DFT results

crystal  case  method  remark  E_B(C 1s) (adsorbate-free surface E_vac = 0, calibrated to one experimental line) [eV]
α-cristobalite SiO2(101) with 4.9 single silanols per nm²  C atom (in a molecule with no bond to the surface; bonded to 2 H, N and C; one of 2 alike) of intact adsorbed tetramethylethylenediamine, coverage 0.61 per nm²  r²SCAN ΔSCF on r²SCAN+rVV10 geometries  its lab check passed, but had no case like this  292.00
monoclinic HfO₂(1̄11) hydroxylated to 2.3 bridged and 2.3 terminal OH groups/nm²  C atom (bonded to 3 H and C) of intact adsorbed HNEtMe, at a coverage of 0.76/nm²  PBEsol ΔSCF on r²SCAN+rVV10 geometries  its lab check passed, but had no case like this  289.92